First-principles data

YIrAl4Si2 (space group P4/mmm)
functional: r²SCAN
N_4d(EF) of Y in states/(eV·Y atom): 0.44
N_5d(EF) of Ir in states/(eV·Ir atom): 0.066
N_3p(EF) of Al in states/(eV·Al atom): 0.19
N_3p(EF) of Si in states/(eV·Si atom): 0.21